Calculated properties

formula  space group  system  method  remark  result
a free-standing (100) film of 6 cation layers cut from polar orthorhombic (Pca21) Hf0.5Zr0.5O2  -  polar axis c, Hf and Zr in alternate planes, at +1.5% biaxial strain, bare  one-shot HSE06 on r2SCAN+rVV10 orbitals and geometries  this method missed its lab check; it may have no barrier to the lower form; only metastable; the k-mesh can miss a band edge  depth of the bulk valence band maximum below the vacuum level of the positive polar face 8.45 eV; IP (bulk VBM, P⁻ surface) 8.62 eV
gas-phase ligand exchange Nb((CH3)3CN)(N(CH3)2)3 + AlCl3 → Nb((CH3)3CN)(N(CH3)2)2Cl + Al(N(CH3)2)Cl2  -  -  collision theory for hard spheres 5 Å across  not checked against measurements; no saddle was found, and the real rate may be far lower; the pair may be trapped as a complex  upper bound on log10 k_HPL at 100 °C (k in cm³/molecule/s) -9.6; upper bound on log10 k_HPL at 200 °C (k in cm³/molecule/s) -9.6; upper bound on log10 k_HPL at 300 °C (k in cm³/molecule/s) -9.5; upper bound on log10 k_HPL at 400 °C (k in cm³/molecule/s) -9.5
Al + Se system (two neutral atoms in free space)  -  lowest electronic state found, classical scattering, repulsive part of the potential, vs. center-of-mass energy  scalar-relativistic MP2  not checked against measurements; the basis may hold a barely bound electron too tightly  transport cross-section σ_tr at E = 1000 eV 0.951 Å²; transport cross-section σ_tr at E = 3000 eV 0.436 Å²
Cu3Sn  P63/mmc  -  PBEsol  not checked against measurements  squared Drude plasma frequency (ħω_p)² along a 52.6 eV²; ħ²ω_p² (Drude, E ∥ c) 53.1 eV²
HBr on an a-HfO2 surface with an OH density of 6.7 nm⁻²  -  undissociated, 0.84 molecules/nm²  RPBE-D3//r2SCAN+rVV10  not checked against measurements; one small patch, and a learned potential made the glass; at best metastable, as a reacted form is lower in r2SCAN+rVV10  adsorption energy (negative if bound) -0.39 eV
V_O in a-In-Ga-O (In:Ga = 1:2)  -  N = 180 atoms, sample 5  HSE06 + transition-state theory with r2SCAN prefactors  a learned potential made the glass; not checked against measurements  log10 of the effective defect diffusivity in cm²/s at 100 °C, Fermi level at the conduction band minimum, including trapping at charge 0 -16.5; log10 of the effective defect diffusivity in cm²/s at 200 °C, Fermi level at the conduction band minimum, including trapping at charge 0 -13.4; log10 of the effective defect diffusivity in cm²/s at 300 °C, Fermi level at the conduction band minimum, including trapping at charge 0 -11.4; log10 of the effective defect diffusivity in cm²/s at 400 °C, Fermi level at the conduction band minimum, including trapping at charge 0 -10.0
4H-SiC (space group P6₃mc) with 0.781% of the Si atoms replaced by B (3.8×10²⁰ cm⁻³)  -  ordered neutral h-site dopants, 4 C neighbors, undoped-host lattice (r2SCAN), site sym. 3m, w/o SOC  r²SCAN  the same calculation in HSE06 missed its lab check; another form is close in energy, and other methods may prefer it  Drude optical mass parallel to c for the rigid valence bands of the undoped host with the same number of holes 1.22 m₀; rigid-band in-plane (⊥ c) optical effective mass of the undoped host at the same hole density 1.17 m₀
F-43m GaAs host with silicon incorporated at 3.12% of the arsenic lattice positions (6.9×10²⁰ cm⁻³)  -  periodic charge-neutral doping, pristine r2SCAN lattice constants, SOC not included  TASK on r2SCAN geometries  not checked against measurements  impurity potential seen by holes 0.27 eV from E_V at a crystal momentum transfer of 0.55 Å⁻¹ (rms matrix element × V_cell) 65 eV Å³
the reaction CHC(O)CCO* → CHC(C)O* + CO* on Ir(211)  -  -  harmonic transition-state theory on r2SCAN+rVV10//rev-vdW-DF2  the same calculation in rev-vdW-DF2 missed its lab check on barriers  decadic logarithm of the forward rate coefficient in s⁻¹ at 200 °C 7.5; decadic logarithm of the forward rate coefficient in s⁻¹ at 300 °C 8.5; decadic logarithm of the forward rate coefficient in s⁻¹ at 400 °C 9.3; log10 k_b (s⁻¹ per site, unit coverages) at 300 °C -8.7
CH3Br adsorbed on Si-terminated tetragonal WSi2(112)  -  -  detailed balance with unit sticking on r2SCAN+rVV10//rev-vdW-DF2  the same calculation in rev-vdW-DF2 missed its lab check on binding energies  log10 of the desorption rate constant in s⁻¹ at 200 °C 10.0; log10 of the desorption rate constant in s⁻¹ at 300 °C 10.7; log10 of the desorption rate constant in s⁻¹ at 400 °C 11.1
Cu  Fm-3m  interstitial H paired with F substituting for Cu, 2.76 Å pair in a 108-site cell, 3 host atoms common to both first shells, H–Cu coordination number 6  RPBE on rescaled r2SCAN geometries  not checked against measurements  binding energy of the complex (positive if association is favoured) 0.064 eV
Nb  Im-3m  interstitial C diffusion  RPBE on rescaled r2SCAN geometries  the same calculation in r2SCAN missed its lab check on diffusivities  activation barrier for 3D migration neglecting zero-point vibrational energy 1.34 eV; activation energy for three-dimensional migration including r2SCAN zero-point energy 1.31 eV
cleavage of the AlCl2–PH3 bond in gas-phase AlCl2(PH3)  -  -  PBE0-D3(BJ)//ωB97X-D3(BJ)  not checked against measurements  bond dissociation energy (BDE) at 0 K 0.62 eV
hydroxylated (-111) surface of monoclinic ZrO2, with 4.5 bridging OH groups per nm²  -  reaction MoCl5 → MoCl4* + Cl* at a full inhibitor layer of aniline (bound by aniline + OH* → C6H6N* + H2O; 2.3 per nm²), 1.33 nm² supercell, gas pressure 10 Pa  transition-state theory on r2SCAN+rVV10  not checked against measurements; an unconfirmed saddle; other bonds change too; with estimated vibrations  log10(A / s⁻¹) for the reaction from the adsorbed state at 400 °C 13.2; log10 of the forward rate constant from the adsorbed state (s⁻¹) at 400 °C 10.2
the gas-phase dissociative ionization e⁻ + WI6 → WI5⁺ + I + 2 e⁻  -  -  B2GP-PLYP-D3(BJ)//ωB97X-D3(BJ)  not checked against measurements; a ground state's spin is unsure; the neutral has a lower form  thermochemical threshold at 0 K 8.59 eV
Pca2₁ HfO2 with Ce on 12.5% of the cation sites, clustered on neighbouring sites  -  stress-free Hf28Ce4O64 supercell, uniform polarization switching with interchange of the polar and nonpolar layers  PBEsol  not checked against measurements  energy of the switched state relative to the initial state, with the dopant sites unchanged 9.3 meV per formula unit; switched charge density along c divided by two (P_s) 47.8 μC cm⁻²
a-In-Ga-Zn-O (In:Ga:Zn = 3:1:2) containing an H_i defect  -  E_F − E_CBM = 0, Δμ = 0 with respect to ½H2  HSE06  a learned potential made the glass; the activation energy is too high, to judge by measurements  std. dev. over samples of the combined lowest formation energy and long-range migration barrier, charge +1 0.15 eV
TaRhP  Pnma  r2SCAN structure, axes b < a < c  r²SCAN  -  product of bulk resistivity and electron mean free path for current along a, with constant mean free path 16.8 ×10⁻¹⁶ Ω m²; (ρ₀λ)_b, constant mean free path 15.5 ×10⁻¹⁶ Ω m²; ρ₀λ product along c (constant mean free path approximation) 14.8 ×10⁻¹⁶ Ω m²; resistivity scaling figure of merit ρλ (constant-λ approximation, from orientation-averaged σ) 15.7 ×10⁻¹⁶ Ω m²
diamond (C)  -  interstitial vanadium atom, at the global minimum of its migration energy profile  HSE06  a rival form or path lies close; the same calculation in r2SCAN missed its lab check  lowest principal elastic dipole moment at charge 0 (positive sign: defect expands the lattice) 20.5 eV; intermediate principal elastic dipole component, charge 0 (sign convention: positive = expansive) 46.4 eV; P_1 in the 0 charge state (elastic dipole principal values ordered P_1 ≥ P_2 ≥ P_3, positive for dilatation of the crystal) 96.0 eV
Si-doped wurtzite ZnO with Si on 2.08% of cation sites and charge-compensating vacancies on 2.08% of cation sites  -  unstressed single-domain crystal, disorder represented by a single Zn46SiO48 quasirandom cell  r2SCAN+rVV10  -  frozen-ion piezoelectric stress coefficient e33 -0.66 C/m²; internal-strain contribution to the piezoelectric constant e33 1.96 C/m²; C33 (clamped-ion) 313 GPa
Mo  Im-3m  off-center C on the Mo site  r²SCAN  -  ΔV_rel, 216-site supercell -2.7 Å3; nearest defect atom–Mo distance 2.12 angstrom; Δr(C), displacement of the defect atom from the site centre 1.30 angstrom; Q_Bader(C), defect atom -1.35 e
N-terminated rock-salt TiN(111) / L12 Al3Sc(111) junction  -  layers bottom-up, 4:1 surface cells, max. strain 1.8%, close-packed directions parallel  PBEsol + Landauer transport  the same calculation in r2SCAN missed its lab check on sharp joins of pure metals; an idealized interface  Sharvin-corrected specific resistance 2.42 fΩ m²; average electron reflection probability R from the lower TiN side 79.5 %; average electron reflection probability on incidence from the upper Al3Sc 51.2 %; conductance per area from the Landauer formula 0.2706 ×10¹⁵ S/m²
TiN  Fm-3m  freestanding 1.2-nm-thick (110)-oriented thin film, 8-layer slab at 300 K, current in the [001] direction  r²SCAN  not checked against measurements  ballistic conductance normalised to width 15.4 G₀/nm; Sharvin conductance per unit area 0.998 ×10¹⁵ S/m²; ballistic conductance per unit area relative to bulk 0.887; CRTA conductivity divided by the bulk value at identical τ 0.653
Pt(MeCp)Me3 adsorbed on bare NiAl(110)  -  coverage 1.08 per nm², intact  r2SCAN+rVV10  -  deformation energy of the substrate 0.00 eV; deformation energy of the adsorbate 0.01 eV; interaction term of the adsorption energy, with adsorbate and surface in their deformed geometries -0.71 eV; non-local van der Waals contribution to the adsorption energy -0.47 eV